We ran r²SCAN on Al5Pt2Ni2Si3 (space group Fmm2, orthorhombic) and found that its mean Si–neighbor distance (10 nearest neighbors) is 2.683 angstrom. When W3SiGe5 (space group C2, monoclinic) is calculated with r²SCAN, the mean Si–neighbor distance (10 nearest neighbors) is 2.694 angstrom and the mean Ge–neighbor distance (10 nearest neighbors) is 2.710 angstrom. When V6PdPtSiGe3 (space group Pm, monoclinic) is calculated with r²SCAN, the mean Si–neighbor distance (10 nearest neighbors) is 2.613 angstrom and the mean Ge–neighbor distance (10 nearest neighbors) is 2.635 angstrom. We ran r²SCAN on Ti3Si2Ge4 (space group C2, monoclinic) and found that its mean Si–neighbor distance (10 nearest neighbors) is 2.729 angstrom and its mean Ge–neighbor distance (10 nearest neighbors) is 2.737 angstrom.